- low quartz (silica), N–N defect pair (N_O–N_O), charge +1, spin 1/2, about C1 symmetry, nucleus: Si with 3 O at 1.59 to 1.62 Å and 1 N at 1.87 Å, 1.87 Å from the atom with the most spin: r2SCAN on HSE06 geometries (remark: the isotropic part lacks core polarization) isotropic ²⁹Si hyperfine coupling a 13.0 MHz, axial ²⁹Si hyperfine coupling b (A∥ = a + 2b) -1.49 MHz
- 4H-silicon carbide [P63mc], Ni at an interstitial site (Ni_i), 4H polytype, charge +2, spin 1, about C3v symmetry, nucleus: Si with 4 C at 1.87 to 1.93 Å, 3.78 Å from the atom with the most spin, mean of 3 alike: PBEsol on HSE06 geometries (remark: the isotropic part lacks core polarization) isotropic ²⁹Si hyperfine coupling a -5.55 MHz, axial ²⁹Si hyperfine coupling b (A∥ = a + 2b) -1.03 MHz
- diamond cubic Si [Fd-3m], Sn on Si's site next to interstitial Si, charge +1, spin 1/2, about Cs symmetry, nucleus: Si with 5 Si at 2.34 to 2.45 Å, 2.44 Å from the atom with the most spin: PBEsol on HSE06 geometries (remark: this charge is never the stable one; the isotropic part lacks core polarization) isotropic ²⁹Si hyperfine coupling a -36.9 MHz, axial ²⁹Si hyperfine coupling b (A∥ = a + 2b) -2.55 MHz
- β-Si3N4 [P63/m], Al on Si's site next to interstitial H, charge -1, spin 1/2, about Cs symmetry, nucleus: Si with 4 N at 1.73 to 1.74 Å, 2.74 Å from the atom with the most spin: r2SCAN on HSE06 geometries (remark: this charge is never the stable one; the isotropic part lacks core polarization) isotropic ²⁹Si hyperfine coupling a -2.65 MHz, axial ²⁹Si hyperfine coupling b (A∥ = a + 2b) -0.49 MHz
- zircon-type hafnium silicate, vacancy–H defect pair (V_O–H_i), charge 0, spin 1/2, about Cs symmetry, nucleus: Si with 4 O at 1.62 to 1.63 Å, 3.6 Å from the atom with the most spin: r2SCAN on HSE06 geometries (remark: this charge is never the stable one; the isotropic part lacks core polarization) isotropic ²⁹Si hyperfine coupling a -49.5 MHz, axial ²⁹Si hyperfine coupling b (A∥ = a + 2b) -1.08 MHz
- zincblende Si0.5Ge0.5, germanium–silicon divacancy (V_Ge–V_Si), an ordered alloy, charge +1, spin 1/2, about Cs symmetry, nucleus: Si with 3 Ge at 2.39 to 2.40 Å, with the most spin: DD-PBE0 on HSE06 geometries (remark: the isotropic part lacks core polarization) isotropic ²⁹Si hyperfine coupling a -224 MHz, axial ²⁹Si hyperfine coupling b (A∥ = a + 2b) -38.9 MHz